LAK + Boltzmann transport with a constant mean free path run on half-Heusler MgAuSn (F-43m, cubic), r2SCAN lattice parameters and atomic positions (remark: the same calculation in r2SCAN missed its lab check) finished: ordinary Hall effect (OHE) coefficient at 295 K (weak field, negative for electrons) = 2.25 ×10⁻¹⁰ m³/C
optB88-vdW//rev-vdW-DF2 run on adsorbed layer of C atoms on Si/Ti-terminated Ti5Si3(0001), 1.44 nm² surface supercell (remark: not checked against measurements; the program warned about an electronic state) finished: average formation energy per adsorbate at a coverage of 0.7 nm⁻², relative to gas-phase CH4 and H2 = -1.41 eV
r²SCAN run on WSi2 (I4/mmm) finished: mean net atomic charge of W from Bader (QTAIM) analysis = 0.09 e, mean net atomic charge of Si from Bader (QTAIM) analysis = -0.04 e
RPBE//r2SCAN+rVV10 run on initially bare Rh(100), after adsorbing 13.9 O per nm², reaction O(g) → O(surface), 1.15 nm² cell (remark: r2SCAN+rVV10 missed its lab check; a rebuilt layer, which a real surface needn't reach) finished: average ΔE of reaction over the coverage range from zero to the present coverage = -4.07 eV
ωB97M-V without VV10//ωB97X-D3(BJ) run on gaseous TiBr4, name: titanium tetrabromide finished: magnitude of the dipole moment = 0.00 D
harmonic transition-state theory on RPBE//rev-vdW-DF2 run on Al–acac bond scission (Al(acac)Cl2* → AlCl2* + acac*) over Al/Rh-terminated RhAl(110), acac: acetylacetonate (remark: DFT didn't follow the whole path; the reactant is unbound in this method, so this means little) finished: base-10 logarithm of the forward reaction rate constant in s⁻¹ at 200 °C = 7.3, base-10 logarithm of the forward reaction rate constant in s⁻¹ at 300 °C = 8.9, base-10 logarithm of the forward reaction rate constant in s⁻¹ at 400 °C = 9.9
r²SCAN run on La-substituted wurtzite GaN (33.3% cation-site substitution), (0001) film, +2% epitaxial strain, one Ga32La16N48 SQS supercell (remark: not checked against measurements) finished: basal-plane static dielectric constant at fixed strain = 17.93, static relative permittivity ε_r along c at constant strain = 23.51
r²SCAN run on hexagonal close-packed Ti, vacancy-assisted diffusion of substitutional aluminum on titanium sites, path: the lowest for long-range travel within one plane finished: migration barrier = 0.98 eV